First-principles data

We ran PBEsol on Ba2TiSnO6 (Pmm2) and found that its formation energy from the elements is -2.76 eV atom⁻¹.
When La2CoSnO6 (Fm-3m) (at 2.5 GPa) is calculated with PBE, the cell volume per atom is 12.5 A^3/atom.